First-principles data

GaIn in R-3m by MS2 -> volume 21.6 Å³/atom